Computed values

ZnTi3O (Cmcm, orthorhombic) was studied in DFT-PBEsol, where its near-Fermi-level density of states (DOS, window half-width ≈ 0.4 eV) equals 0.719 states/eV per atom. Within hybrid DFT (HSE06), neutral sulfur on the carbon site in Na2CS3 (C2/c, monoclinic) (36-atom cell) is found to have a calculated max. energy gap near EF of 2.389 eV and a calculated HOMO-LUMO gap of 2.389 eV.